low-density amorphous InGaZnO₄ (5.53 g/cm³), O atom (bonded to 2 In and 1 Ga; 2.97 Å from the defect) at an O vacancy holding one H (charge +1; as H on metal; the missing O was bonded to 2 In and 1 Ga; nearest metals In at 2.1 Å, In at 2.2 Å, Ga at 2.9 Å, Zn at 3.8 Å and Zn at 4.1 Å) by DFT (r2SCAN) (remark: not checked against measurements; a learned potential made the glass; without the cell's charged background, about 0.2 eV higher per unit of positive charge; with the core hole its sign may differ) => initial-state O 1s core-level binding energy shift relative to the O average in the defect-free film 0.03 eV, change in the atom's initial-state O 1s binding energy on introducing the defect 0.07 eV